Calculated properties

NbV2Rh3 in P4/mmm
functional: r²SCAN
largest spin magnetic moment in an atom-centered sphere: 1.03 Bohr magnetons